r²SCAN+rVV10//rev-vdW-DF2 run on Al(CH3CH(CH2)CH3)* + H* → Al* + CH3CH(CH3)CH3* on Al/Ru-terminated RuAl(110) (remark: this method puts whole depositions too far uphill; the slab's lower magnetic state isn't used) finished: reaction energy (each species adsorbed separately) = 0.42 eV
RPBE//rev-vdW-DF2 run on the reaction Ni(cyclo[CCHCHCHCH])* → Ni* + cyclo[CCHCHCHCH]* on Ni/Si-terminated NiSi(010) (axes b < a < c) (remark: this method puts whole depositions too far uphill) finished: reaction energy (each species adsorbed separately) = -0.02 eV
r²SCAN+rVV10 run on Si(100)-(2×1), with one NH2 and one H on each dimer, and every NH2 on the same side of the row, etch step (*Si)2(*SiH)Si(NH2) + HBr(g) → (*Si)2SiBr(NH2) + *SiH2 (HBr breaking the Si-Si dimer bond), 1.18 nm² cell (remark: not checked against measurements) finished: reaction energy (from the separated reactants to the product) = -1.10 eV
rev-vdW-DF2 run on elementary step CH3CH2OH* → CH3CH2O* + H* on CH2CHCHCH2-covered Ru(0001) with 2.0 preadsorbed CH2CHCHCH2 per nm², 1.02 nm² cell (remark: not checked against measurements) finished: reaction energy (each species adsorbed separately) = -0.71 eV